Computed values

At the GGA-PBEsol level, Al2InIr2NiTi3 (#38) shows a density of states within about 0.2 eV of the Fermi level of 0.384 states/eV per atom, a shear modulus (Hill average) of 85.44 GPa, a Young's modulus (Hill average) of 220.6 GPa, a Poisson's ratio (Hill average) of 0.291, a longitudinal speed of sound in a polycrystal of 5.597 km/s and a transverse speed of sound in a polycrystal of 3.038 km/s.